Nb8Fe (space group Fmmm), (001) surface, 13.6 Å film; DFT (PBEsol); ⟨d_NN⟩: 2.691 Å; distance between the top and bottom atomic planes of the slab: 11.27 Å; min. internuclear distance: 2.621 Å
MgAu5Ag2 (space group C2/m); DFT (PBEsol); DOS within ~0.4 eV of E_F: 0.281 states/eV per atom
Cu4Pd5W (space group No. 123), (101) slab, 11.0 Å film; PET-OMAD-S (machine-learned potential); surface energy: 1.99 J/m2
double perovskite TiZnLa2O6, (010) slab, 5.6 Å film; HSE12s (remark: doubtful: it includes the strain energy of another functional's geometry); surface energy: 1.04 J/m2
Al3BNP3 (space group No. 8); PET-OMAD-S+D3(BJ) (machine-learned potential); average volume per atom: 15.1 Å3/atom
MoTa2Si2 (space group No. 127), (100) slab, 9.8 Å film; DFT (PBEsol); surface energy: 2.64 J/m2
HgZn2CdSe4 (space group No. 82); DFT (PBEsol); v_L (polycrystal): 3.714 km s⁻¹; v_t (polycrystal): 1.829 km s⁻¹; Θ_D (elastic): 208.4 K
GaAuZr (space group No. 216); r2SCAN meta-GGA; harmonic mean of the directional hole effective masses: 0.556 m₀; VRH shear modulus G: 54.28 GPa; Young's modulus E in the Hill approximation: 142.8 GPa; stiffness matrix element C11: 180.2 GPa; stiffness matrix element C12: 103.4 GPa; stiffness matrix element C44: 68.45 GPa
Al3GaIn4N8 (space group No. 8), neutral N vacancy (VN) (site 6 of 8), 32-atom cell; r2SCAN meta-GGA (remark: doubtful); total spin moment m_s of the cell: 0.249 μB; maximum atom-resolved spin moment: 0.028 μB
NiRhRu4 (space group No. 156), (11-20) slab, 6.7 Å film; r²SCAN+rVV10 (remark: doubtful: it includes the strain energy of another functional's geometry); surface energy: 3.57 J/m2
Ca2RhGeSn (space group No. 12); DFT (PBEsol); enthalpy of formation: -0.74 eV atom⁻¹
GaIn5N4Sb2 (space group No. 8), As on the N site (AsN) (site 3 of 4), 25% As; DFT (PBEsol); DOS within ~0.4 eV of E_F: 0.210 states/eV per atom
AlB2-type HfB2 (space group P6/mmm), (11-20) surface, 6.3 Å film; r2SCAN meta-GGA; DOS within ~0.2 eV of E_F: 0.342 states/eV per atom
TiNbC (space group R3m), P substituting for C (site 2 of 2), 1 in 8; DFT (PBEsol); substitution energy E_sub: 0.88 eV
Sn2SrAs2 (space group No. 166), (11-20) slab, 6.3 Å film; HISS+SOC; calculated E_g: 1.22 eV
ZnPd6Si (space group No. 139), (100) slab, 8.1 Å film; HSE03; DOS within ~0.2 eV of E_F: 0.420 states/eV per atom
InAu (space group No. 11), neutral Au antisite on the In site (AuIn), 24-atom cell; HSE06 hybrid DFT; DOS within ~0.4 eV of E_F: 0.286 states/eV per atom
CoCl3 (space group No. 148); r²SCAN+rVV10; enthalpy of formation: -0.93 eV atom⁻¹
HgGeSe (space group P3m1), (11-20) surface, 9.8 Å film; r2SCAN meta-GGA; electron affinity (EA): 3.84 eV
VPd3Cu2 (space group P4/mmm), (101) surface, 13.2 Å film; HSE06 hybrid DFT; calculated E_g: 0.00 eV
Be2MgTe3 (space group No. 9), Au on the Be site (AuBe) (site 1 of 2), 1 in 12; PET-OMat-S (machine-learned potential); substitution energy E_sub: 0.80 eV
Pd4WV (space group No. 123), (110) slab, 7.7 Å film; DFT-LDA; DOS within ~0.2 eV of E_F: 0.991 states/eV per atom
Al3RhS6 (space group No. 148); HISS; m_e*: 0.70 m₀
LuZn12 (space group C2/m), Ga substituting for Zn (10-fold site), 1 in 24; DFT (PBEsol); substitution energy E_sub: 0.21 eV